When the (010) surface plane of Sr2AgZn (Amm2, #38) (9.1 Å thick film) is calculated with MS0, the vacuum work function is 2.88 eV.

We ran HSE on Ta-site Sn in TaNb2MoC2 (P3m1, #156) (substituted fraction x = 1/4) and found that its density of states N(E) averaged over approximately E_F ± 0.4 eV is 0.264 states/eV per atom.

When the (110) surface of SnTe2 (Pa-3) (5.3 Å film) is calculated with r²SCAN, the conduction band minimum below the vacuum level is 3.87 eV.

We ran r²SCAN on a (010) film of Ti5TaCo6 (about 12 Å thick ({110} on the underlying cubic axes), with Ir for the outermost Co) (remark: doubtful) and found that its vacuum work function is 4.50 eV.

When a neutral Sb interstitial in In3Ga3P4Sb2 (P1) (36-atom cell) is calculated with HSE, the density of states N(E) averaged over approximately E_F ± 0.4 eV is 0.084 states/eV per atom.

We ran GGA-PBEsol on a neutral missing Ca atom in ordered RbSr0.5Ca0.5As (P-4m2, #115) (24-atom cell, μ_i = μ_i(pure element)) and found that its formation energy E_f is 3.71 eV.

We ran HISS+SOC on the (100) surface plane of Ti2Pt2Pd (P4/mbm, #127) (14.6 Å thick film) and found that its density of states N(E) averaged over approximately E_F ± 0.2 eV is 0.343 states/eV per atom.

When the neutral B interstitial in Co2AuSe4 (I4_1/amd, #141) (calculated in a cell of 28 atoms) is calculated with AM05, the density of states N(E) averaged over approximately E_F ± 0.4 eV is 0.459 states/eV per atom.